methylated a-SiO₂ slab modeling SiOCH, bearing 2.8 Si-CH₃ groups and 1.4 OH groups per nm², reaction [C7H5O2]* + Ru(tmm)(CO)3 → [C7H5O2]Ru(tmm)(CO)2* + CO (Ru(tmm)(CO)3 = tricarbonyl(trimethylenemethane)ruthenium) at a full inhibitor layer of benzoic acid (bound by PhCOOH + OH* → C7H5O2* + H2O; 0.7 per nm²), A = 1.45 nm² per cell; rev-vdW-DF2//r2SCAN+rVV10 (remark: not checked against measurements; one patch of a glass that a learned potential made; the slab may have a lower form); adsorbed-product state energy with respect to the isolated reactants: 1.05 eV; reaction energy including product desorption, relative to the separated reactants: 1.06 eV
reaction Ru(C6H6)* → Ru(cyclo[CCHCHCHCHCH])* + H* on Ru(0001); RPBE//rev-vdW-DF2 (remark: this method puts whole depositions too far uphill); ΔE_rxn (species adsorbed separately): 0.59 eV
HCOOH* + Br* -> HCOO* + HBr* on Mo (321); optB88-vdW//rev-vdW-DF2 (remark: not checked against measurements); ΔE_rxn (species adsorbed separately): 1.28 eV
dissociation of adsorbed Ir(C₂H₄) into adsorbed Ir and adsorbed C₂H₄ on the Ir(111) surface at an initial iodine coverage of 3.9 atoms/nm², in-plane cell area 1.03 nm²; RPBE//rev-vdW-DF2 (remark: this method puts whole depositions too far uphill); ΔE_rxn (species adsorbed separately): 0.80 eV
clean TiN(100), reaction [C6H5S]* + Ru(EtCp)2 → EtCp* + [C6H5S]Ru(EtCp) (Ru(EtCp)2 = bis(ethylcyclopentadienyl)ruthenium) at a full inhibitor layer of benzenethiol (bound by PhSH → C6H5S* + ½ H2; 2.8 per nm²), A = 1.78 nm² per cell; r2SCAN+rVV10 (remark: not checked against measurements); reaction energy including product desorption, relative to the separated reactants: 2.66 eV
amorphous SiC:H dielectric whose H atomic fraction is 42% (represented by Si₄₀C₄₄H₆₀), reaction Si-H + HCl → Si-Cl + H2 of one molecule with one Si-H bond, at one 1.49 Å bond picked for a low transition state and for a low product, with the attacked Si bonded to 1 H and 3 C, and the leaving H to 1 Si; PBE0-D3(BJ) on r2SCAN+rVV10 geometries (remark: the same calculation in r2SCAN+rVV10 missed its lab check on reaction energies; the glass is a bond-switching model); E(reacted glass) + E(gas-phase by-product) − E(pristine glass) − E(gas-phase reactant): -1.07 eV
bare W(110), reaction [C5HF6O2]* + Mo(CO)6 → [C5HF6O2]Mo(CO)5* + CO at a full inhibitor layer of hexafluoroacetylacetone (enol) (bound by Hhfac → C5HO2F6* + ½ H2; 2.0 per nm²), 1.48 nm² cell; optB88-vdW//r2SCAN+rVV10 (remark: not checked against measurements); adsorbed-product state energy with respect to the isolated reactants: -0.07 eV
NH₂/NH-terminated amorphous Si₃N₄ (4.3 NH₂/nm², 4.3 NH/nm²), reaction N-H* + Ti(NMe2)4 → N-Ti(NMe2)3* + HNMe2 (Ti(NMe2)4 = tetrakis(dimethylamido)titanium), A = 1.16 nm² per cell; optB88-vdW//r2SCAN+rVV10 (remark: not checked against measurements; its edge-sharing tetrahedra may be unusually reactive; one patch of a glass that a learned potential made; the slab has a lower form); adsorbed-product state energy with respect to the isolated reactants: -1.04 eV; reaction energy including product desorption, relative to the separated reactants: -0.76 eV; reaction energy for desorption of the gaseous product: 0.28 eV
otherwise bare Si(001)-(2×1), reaction SiH2CH3* → SiH2* + CH3* (decomposition of an adsorbed fragment; the group's CH3 moves to a surface Si atom that is bonded to its site, and its Si atom bonds to a surface Si atom that is bonded to its site) at neighbouring atoms of two dimers in one row (Si-SiH2CH3 and Si-H), A = 2.36 nm² per surface cell; HSE06-D3(BJ)//r2SCAN+rVV10 (remark: not checked against measurements; a bare dimer is flat rather than buckled in some state); reaction energy: -0.20 eV; reaction energy to the product, at the best site found: -0.85 eV
amorphous HfO2 with 6.7 OH per nm², reaction [C4H9O3P]H* + Hf(NEtMe)4 → [C4H9O3P]Hf(NEtMe)3* + HNEtMe (Hf(NEtMe)4 = tetrakis(ethylmethylamido)hafnium) at a full inhibitor layer of butylphosphonic acid (bound by BuPO3H2 + OH* → PC4H10O3* + H2O; 3.3 per nm²), less one molecule per cell,, 1.19 nm² cell; optB88-vdW//r2SCAN+rVV10 (remark: not checked against measurements; one patch of a glass that a learned potential made; other bonds change too); adsorbed-product state energy with respect to the isolated reactants: -1.40 eV
the reaction SiH* → H* + Si* on Rh(211) precovered with 20.6 Si per nm², 1.07 nm² cell; RPBE//rev-vdW-DF2 (remark: not checked against measurements; the surface itself rearranges; the layer rearranges into a lower form than its reference; an adsorbed state may be short-lived; the layer has a lower arrangement that the search missed); ΔE_rxn (species adsorbed separately): 0.25 eV